DFT results

With HSE06@PBE, we obtain for MoSeTe (Cm, #8) (-0.5% (100) biaxial strain) a calculated smallest direct gap of 1.288 eV.
With hybrid DFT (HSE06), we obtain for Sr5N2Se2 (C2/m, #12) (biaxially strained by +3% in the (001) plane, cell otherwise fixed) a calculated smallest direct gap of 1.625 eV, a hole mass (harmonic mean over directions) of 1.704 m_e, an energy relative to the unstrained cell of 17.27 meV/atom and a mean in-plane stress, positive in tension of 3.312 GPa.
With DFT (r2SCAN), we obtain for CsCd4Bi3 (P4/mmm, #123) (uniaxial [110] strain of +2.4%, laterally clamped) a density of states within about 0.2 eV of the Fermi level of 0.119 states/eV per atom, an energy relative to the unstrained cell of 1.608 meV/atom and a uniaxial stress, positive in tension of 0.814 GPa.
Calculations on W2TiSi2C5 (P3m1) with PET-OMat-S (machine-learned potential) yield an elastic constant C44 of 25.81 GPa, a Poisson's ratio (Hill average) of 0.370, a longitudinal speed of sound in a polycrystal of 6.090 km/s, a transverse speed of sound in a polycrystal of 2.763 km/s and an elastic Debye temperature of 404.4 K.
Calculations on Hf5ZrC2P2 (Amm2, #38) (+3% (100) biaxial strain) with PET-OMat-S (machine-learned potential) yield an energy relative to the unstrained cell of 25.98 meV/atom and a mean in-plane stress, positive in tension of 8.345 GPa.
With HISS, we obtain for Rb2PuCl6 (P-3m1, #164) a net moment of 0.44 μB per atom.
With GLLB-SC, we obtain for AlGaNb2O8 (Cm, #8) (+1% uniaxial deformation along [001]) (remark: doubtful) a hole mass (harmonic mean over directions) of 2.880 m_e.
With DFT (r2SCAN), we obtain for scheelite-type ScVO4 (I4_1/a, #88) (-1.6% uniaxial deformation along [110]) an energy relative to the unstrained cell of 0.797 meV/atom and a uniaxial stress, positive in tension of -1.325 GPa.
With DFT-PBEsol, we obtain for ZnHg4Se2Te3 (I-4m2, #119) a volume of 31.0 Å³ per atom.
Calculations on Co3Ni2Cu2 (C2/m, #12) with EAM (force field) yield a bulk modulus of 160 GPa.
With DFT (LDA), we obtain for Sc3Co2Al4 (P-6) (no spin) (remark: doubtful: it includes the strain energy of another functional's geometry) an energy relative to the ferromagnetic start of -14.21 meV per Co atom.
Calculations on Mo2GaC MAX phase (-2.4% uniaxial deformation along [0001]) with LDA+SOC yield a density of states within about 0.2 eV of the Fermi level of 0.581 states/eV per atom.